compound, case, method, remark, result
Ga2O3 in the amorphous phase, "O atom (neighbours Ga at 1.85 Å (which has 4 O), Ga at 1.85 Å (4 O), Ga at 1.94 Å (4 O); 2.19 Å from the defect) at an O vacancy holding one H (charge +1; as H on metal; the missing O was bonded to 3 Ga; nearest metals Ga at 1.8 Å, Ga at 2.2 Å, Ga at 2.3 Å, Ga at 3.1 Å and Ga at 3.6 Å)", r²SCAN, such values missed their lab check; a learned potential made the glass, electric quadrupole coupling constant C_Q of the O-17 nucleus 6.25 MHz; asymmetry parameter η of the electric field gradient tensor 0.14
low-density amorphous InGaZnO4 (4.75 g/cm³), "O atom (bonded to 2 In and 1 Zn; 2.97 Å from the defect) at an O vacancy (charge 0; the missing O was bonded to 2 In and 1 Ga; nearest metals Ga at 1.4 Å, In at 2.0 Å, In at 2.0 Å, Ga at 3.1 Å and Zn at 3.1 Å)", HSE06 on r²SCAN geometries, such values missed their lab check; a learned potential made the glass, electric quadrupole coupling constant C_Q of the O-17 nucleus 5.11 MHz
amorphous In-Ga-Zn-O (In:Ga:Zn = 1:3:2), "O atom (bonded to 2 Ga and 1 Zn; 2.96 Å from the defect) at an O vacancy holding one H (charge +1; as H on metal; the missing O was bonded to 3 Ga; nearest metals Ga at 1.8 Å, Ga at 1.8 Å, Ga at 3.3 Å, Ga at 3.4 Å and Ga at 3.4 Å)", r²SCAN, such values missed their lab check; a learned potential made the glass, electric quadrupole coupling constant C_Q of the O-17 nucleus 5.77 MHz; asymmetry parameter η of the electric field gradient tensor 0.68
a-GaZnO (Ga:Zn = 1:1), "O atom (bonded to 2 Ga and 2 Zn; 3.73 Å from the defect) at interstitial H (charge +1; as a hydroxyl; nearest metals Ga at 2.4 Å, Zn at 2.6 Å, Ga at 3.2 Å, Zn at 3.4 Å and Zn at 3.6 Å)", HSE06 on r²SCAN geometries, such values missed their lab check; a learned potential made the glass; includes a lasting rearrangement of the glass, electric quadrupole coupling constant C_Q of the O-17 nucleus 3.22 MHz
amorphous In-Ga oxide (In:Ga = 3:1), "O atom (bonded to 4 In; to 5 In without the defect; 2.83 Å from the defect) at an O vacancy (charge 0; the missing O was bonded to 3 In and 1 Ga; nearest metals Ga at 1.6 Å, In at 2.0 Å, In at 2.3 Å, In at 2.7 Å and Ga at 3.4 Å)", r²SCAN, such values missed their lab check; a learned potential made the glass; it may ionize in a larger cell, electric quadrupole coupling constant C_Q of the O-17 nucleus -1.94 MHz; asymmetry parameter η of the electric field gradient tensor 0.22
amorphous In-Zn oxide (In:Zn = 2:1), "O atom (bonded to 1 In and 2 Zn; 3.02 Å from the defect) at interstitial H (charge -1; as H on metal; nearest metals In at 1.8 Å, In at 2.1 Å, In at 2.4 Å, Zn at 3.0 Å and Zn at 3.1 Å)", HSE06 on r²SCAN geometries, such values missed their lab check; a learned potential made the glass; usually not the lowest form at this charge, electric quadrupole coupling constant C_Q of the O-17 nucleus 5.67 MHz
amorphous In-Ga-Zn-O (In:Ga:Zn = 1:1:2), "O atom (bonded to 2 In and 2 Zn; to 2 In and 1 Zn without the defect; 1.81 Å from the defect) at an O vacancy (charge +2; the missing O was bonded to 2 In and 2 Zn; nearest metals Zn at 1.8 Å, In at 2.3 Å, In at 2.3 Å, Zn at 2.8 Å and Ga at 3.3 Å)", LAK on r²SCAN geometries, "such values missed their lab check; a learned potential made the glass; the sign means little, as η is near 1", electric quadrupole coupling constant C_Q of the O-17 nucleus 2.52 MHz
amorphous In-Ga-Zn-O (In:Ga:Zn = 5:1:6), "O atom (neighbours Ga at 1.88 Å (which has 4 O), Ga at 1.88 Å (4 O), In at 2.37 Å (5 O), In at 2.48 Å (6 O); 2.46 Å from the defect) at interstitial H (charge -1; as H on metal; nearest metals In at 1.8 Å, Ga at 2.2 Å, Zn at 2.6 Å, Zn at 2.7 Å and Ga at 2.9 Å)", LAK on r²SCAN geometries, such values missed their lab check; a learned potential made the glass; usually not the lowest form at this charge, electric quadrupole coupling constant C_Q of the O-17 nucleus -3.14 MHz; asymmetry parameter η of the electric field gradient tensor 0.89
a-GaZnO (Ga:Zn = 1:5), "O atom (bonded to 2 Ga and 2 Zn at 1.82 to 2.50 Å), no defects, quench #7", LAK on r²SCAN geometries, "such values missed their lab check; a learned potential made the glass; the sign means little, as η is near 1", electric quadrupole coupling constant C_Q of the O-17 nucleus 3.20 MHz
amorphous In-Ga-Zn-O (In:Ga:Zn = 2:1:1), "O atom (bonded to 2 In, 1 Ga and 1 Zn; 2.77 Å from the defect) at an O vacancy with one H 2.1 Å away (charge -1; as H on metal; the missing O was bonded to 2 Ga and 1 Zn; the metals nearest to the vacant site are Ga at 1.6 Å, Zn at 1.9 Å, Ga at 1.9 Å, Ga at 2.7 Å and Zn at 3.4 Å)", r²SCAN, "such values missed their lab check; a learned potential made the glass; it may ionize in a larger cell; metals trap two of the electrons, and in HSE06 such forms are almost never as stable as charge +1", electric quadrupole coupling constant C_Q of the O-17 nucleus 3.32 MHz; asymmetry parameter η of the electric field gradient tensor 0.76
amorphous In-Ga-Zn oxide (In:Ga:Zn = 3:2:1), "O atom (bonded to 1 Ga and 3 Zn; 3.35 Å from the defect) at an O vacancy (charge +2; the missing O was bonded to 1 In and 2 Ga; nearest metals Ga at 1.7 Å, In at 2.4 Å, Ga at 2.9 Å, Ga at 3.0 Å and In at 3.4 Å)", r²SCAN, such values missed their lab check; a learned potential made the glass; includes a lasting rearrangement of the glass, electric quadrupole coupling constant C_Q of the O-17 nucleus 3.80 MHz; asymmetry parameter η of the electric field gradient tensor 0.45
a-InGaO (In:Ga = 1:1), "O atom (bonded to 1 In and 2 Ga; 3.39 Å from the defect) at an O vacancy holding one H (charge -1; as H on metal; the missing O was bonded to 4 In; nearest metals In at 2.0 Å, In at 2.1 Å, In at 2.3 Å, In at 2.4 Å and In at 3.8 Å)", LAK on r²SCAN geometries, "such values missed their lab check; a learned potential made the glass; it may ionize in a larger cell; metals trap two of the electrons, and in HSE06 such forms are almost never as stable as charge +1", electric quadrupole coupling constant C_Q of the O-17 nucleus 4.87 MHz
amorphous In-Ga oxide (In:Ga = 2:1), "O atom (bonded to 3 In and 1 Ga; 2.30 Å from the defect) at an O vacancy (charge 0; the missing O was bonded to 2 In and 1 Ga; nearest metals In at 1.7 Å, In at 1.9 Å, Ga at 2.0 Å, In at 3.6 Å and In at 3.8 Å)", HSE06 on r²SCAN geometries, such values missed their lab check; a learned potential made the glass, electric quadrupole coupling constant C_Q of the O-17 nucleus -2.86 MHz
amorphous In-Ga-Zn-O (In:Ga:Zn = 4:1:1), "O atom (bonded to 1 In, 1 Ga and 1 Zn; to 2 In, 1 Ga and 1 Zn without the defect; 2.86 Å from the defect) at an O vacancy (charge +2; the missing O was bonded to 2 In and 1 Ga; nearest metals In at 2.5 Å, Ga at 2.6 Å, In at 2.6 Å, In at 3.2 Å and In at 3.5 Å)", r²SCAN, "such values missed their lab check; a learned potential made the glass; the sign means little, as η is near 1", electric quadrupole coupling constant C_Q of the O-17 nucleus -4.26 MHz; asymmetry parameter η of the electric field gradient tensor 0.95
In2O3 in the amorphous phase, "O atom (bonded to 3 In at 2.07 to 2.18 Å), no defects, quench #5", r²SCAN with semicore states, such values missed their lab check; a learned potential made the glass, electric quadrupole coupling constant C_Q of the O-17 nucleus 5.05 MHz
amorphous In-Ga-Zn-O (In:Ga:Zn = 10:1:1), "O atom (bonded to 3 In and 1 Zn; 3.62 Å from the defect) at an O vacancy holding two H (charge 0; as two H on metals; the missing O was bonded to 2 Ga and 1 Zn; nearest metals Ga at 1.6 Å, Ga at 2.1 Å, Zn at 2.1 Å, Ga at 3.2 Å and In at 3.5 Å)", HSE06 on r²SCAN geometries, such values missed their lab check; a learned potential made the glass; includes a lasting rearrangement of the glass, electric quadrupole coupling constant C_Q of the O-17 nucleus 1.44 MHz
amorphous Ga-Zn oxide (Ga:Zn = 2:1), "O atom (bonded to 2 Ga and 1 Zn; 3.85 Å from the defect) at an O vacancy (charge +2; the missing O was bonded to 2 Ga and 1 Zn; nearest metals Zn at 2.6 Å, Zn at 3.0 Å, Ga at 3.1 Å, Ga at 3.2 Å and Ga at 3.6 Å)", LAK on r²SCAN geometries, such values missed their lab check; a learned potential made the glass, electric quadrupole coupling constant C_Q of the O-17 nucleus 5.07 MHz
amorphous In-Ga-Zn-O (In:Ga:Zn = 2:3:1), "O atom (bonded to 1 In and 2 Ga; 3.52 Å from the defect) at interstitial H (charge +1; as a hydroxyl; nearest metals Ga at 2.3 Å, Zn at 2.5 Å, In at 2.6 Å, Ga at 3.0 Å and In at 3.2 Å)", r²SCAN, such values missed their lab check; a learned potential made the glass, electric quadrupole coupling constant C_Q of the O-17 nucleus 5.06 MHz; asymmetry parameter η of the electric field gradient tensor 0.26
amorphous Ga-Zn oxide (Ga:Zn = 1:2), "O atom (bonded to 1 Ga and 2 Zn at 1.81 to 1.98 Å) (the higher in coupling of 2 such), defect-free, quenched sample 4", r²SCAN with semicore states, such values missed their lab check; a learned potential made the glass, electric quadrupole coupling constant C_Q of the O-17 nucleus 5.18 MHz
amorphous In-Ga oxide (In:Ga = 1:5), "O atom (bonded to 1 In and 2 Ga; 2.73 Å from the defect) at interstitial H (charge -1; as H on metal; nearest metals Ga at 1.6 Å, In at 2.0 Å, In at 3.3 Å, Ga at 3.4 Å and Ga at 3.5 Å)", LAK on r²SCAN geometries, "such values missed their lab check; a learned potential made the glass; usually not the lowest form at this charge; the sign means little, as η is near 1", electric quadrupole coupling constant C_Q of the O-17 nucleus 4.33 MHz
amorphous In-Ga-Zn-O (In:Ga:Zn = 3:1:1), "O atom (bonded to 4 In; 3.57 Å from the defect) at an O vacancy (charge 0; the missing O was bonded to 4 In; nearest metals In at 1.9 Å, In at 2.3 Å, In at 2.6 Å, In at 2.6 Å and In at 2.8 Å)", HSE06 on r²SCAN geometries, such values missed their lab check; a learned potential made the glass; it may ionize in a larger cell, electric quadrupole coupling constant C_Q of the O-17 nucleus -1.71 MHz
a-InZnO (In:Zn = 5:1), "O atom (bonded to 3 In; 3.00 Å from the defect) at an O vacancy holding one H (charge -1; as H on metal; the missing O was bonded to 3 In; nearest metals In at 1.8 Å, In at 2.1 Å, In at 2.4 Å, In at 3.4 Å and In at 3.6 Å)", LAK on r²SCAN geometries, "such values missed their lab check; a learned potential made the glass; it may ionize in a larger cell; metals trap two of the electrons, and in HSE06 such forms are almost never as stable as charge +1", electric quadrupole coupling constant C_Q of the O-17 nucleus 4.50 MHz
amorphous Ga-Zn oxide (Ga:Zn = 5:1), "O atom (bonded to 2 Ga and 1 Zn; 3.69 Å from the defect) at interstitial H (charge -1; as a hydroxyl; nearest metals Ga at 2.3 Å, Ga at 2.5 Å, Ga at 2.6 Å, Zn at 2.7 Å and Ga at 2.9 Å)", LAK on r²SCAN geometries, such values missed their lab check; a learned potential made the glass; metals trap two of the electrons, electric quadrupole coupling constant C_Q of the O-17 nucleus 5.35 MHz
a-InZnO (In:Zn = 1:5), "O atom (bonded to 4 Zn; 2.62 Å from the defect) at interstitial H (charge -1; as H on metal; nearest metals Zn at 1.6 Å, Zn at 1.6 Å, Zn at 2.6 Å, Zn at 2.7 Å and Zn at 2.9 Å)", HSE06 on r²SCAN geometries, such values missed their lab check; a learned potential made the glass; the structure isn't a minimum in HSE06; usually not the lowest form at this charge; includes a lasting rearrangement of the glass, electric quadrupole coupling constant C_Q of the O-17 nucleus 2.66 MHz
a-InZnO (In:Zn = 1:1), "O atom (bonded to 3 In and 1 Zn; 3.85 Å from the defect) at an O vacancy (charge +2; the missing O was bonded to 2 In and 2 Zn; nearest metals Zn at 2.1 Å, In at 2.3 Å, Zn at 2.5 Å, In at 3.0 Å and In at 3.6 Å)", r²SCAN, such values missed their lab check; a learned potential made the glass; includes a lasting rearrangement of the glass, electric quadrupole coupling constant C_Q of the O-17 nucleus 1.12 MHz; asymmetry parameter η of the electric field gradient tensor 0.81
amorphous In-Ga-Zn-O (In:Ga:Zn = 1:1:4), "O atom (bonded to 1 In and 2 Zn; 2.88 Å from the defect) at an O vacancy holding one H (charge -1; as H on metal; the missing O was bonded to 1 Ga and 2 Zn; nearest metals Zn at 1.4 Å, Ga at 1.8 Å, Zn at 2.0 Å, Zn at 3.4 Å and In at 3.6 Å)", r²SCAN, "such values missed their lab check; a learned potential made the glass; it may ionize in a larger cell; metals trap two of the electrons, and in HSE06 such forms are almost never as stable as charge +1", electric quadrupole coupling constant C_Q of the O-17 nucleus 4.84 MHz; asymmetry parameter η of the electric field gradient tensor 0.31
amorphous In-Ga-Zn-O (In:Ga:Zn = 1:4:1), "O atom (bonded to 2 Ga and 1 Zn; to 2 Ga and 2 Zn without the defect; 3.24 Å from the defect) at interstitial H (charge -1; as a hydroxyl; nearest metals Zn at 2.7 Å, In at 2.7 Å, In at 3.1 Å, Zn at 3.2 Å and Ga at 3.3 Å)", r²SCAN, "such values missed their lab check; a learned potential made the glass; metals trap two of the electrons, and in HSE06 such forms are almost never as stable as charge +1; the sign means little, as η is near 1", electric quadrupole coupling constant C_Q of the O-17 nucleus 4.90 MHz; asymmetry parameter η of the electric field gradient tensor 0.90
amorphous In-Ga-Zn oxide (In:Ga:Zn = 2:1:3), "O atom (bonded to 2 Ga and 1 Zn; 3.52 Å from the defect) at interstitial H (charge -1; as H on metal; nearest metals Zn at 1.7 Å, Ga at 1.8 Å, In at 2.6 Å, Ga at 3.0 Å and Zn at 3.0 Å)", HSE06 on r²SCAN geometries, such values missed their lab check; a learned potential made the glass; usually not the lowest form at this charge, electric quadrupole coupling constant C_Q of the O-17 nucleus 4.07 MHz
amorphous In-Ga-Zn oxide (In:Ga:Zn = 5:1:3), "O atom (bonded to 1 Ga and 2 Zn; to 1 In, 1 Ga and 1 Zn without the defect; 2.97 Å from the defect) at interstitial H (charge -1; as a hydroxyl; nearest metals Ga at 2.3 Å, Zn at 2.4 Å, In at 2.7 Å, Zn at 2.8 Å and In at 2.9 Å)", HSE06 on r²SCAN geometries, "such values missed their lab check; a learned potential made the glass; it may ionize in a larger cell; metals trap two of the electrons, and in HSE06 such forms are almost never as stable as charge +1; includes a lasting rearrangement of the glass", electric quadrupole coupling constant C_Q of the O-17 nucleus 4.52 MHz
a-InZnO (In:Zn = 1:2), "O atom (bonded to 2 In and 2 Zn; to 1 In and 2 Zn without the defect; 2.81 Å from the defect) at an O vacancy (charge +2; the missing O was bonded to 1 In and 3 Zn; nearest metals Zn at 2.3 Å, In at 2.4 Å, Zn at 2.8 Å, Zn at 2.9 Å and Zn at 3.0 Å)", LAK on r²SCAN geometries, such values missed their lab check; a learned potential made the glass, electric quadrupole coupling constant C_Q of the O-17 nucleus -1.59 MHz
amorphous In-Ga-Zn oxide (In:Ga:Zn = 1:3:6), "O atom (bonded to 1 Ga and 3 Zn; 3.48 Å from the defect) at an O vacancy holding one H (charge -1; as H on metal; the missing O was bonded to 4 Zn; nearest metals Zn at 1.6 Å, Zn at 1.8 Å, Zn at 1.8 Å, Zn at 2.3 Å and Zn at 3.1 Å)", r²SCAN, "such values missed their lab check; a learned potential made the glass; metals trap two of the electrons, and in HSE06 such forms are almost never as stable as charge +1; the sign means little, as η is near 1", electric quadrupole coupling constant C_Q of the O-17 nucleus 1.76 MHz; asymmetry parameter η of the electric field gradient tensor 0.91
a-InGaO (In:Ga = 1:2), "O atom (bonded to 2 In and 2 Ga at 1.86 to 2.62 Å), no defects, quench #3", r²SCAN with semicore states, such values missed their lab check; a learned potential made the glass, electric quadrupole coupling constant C_Q of the O-17 nucleus -2.74 MHz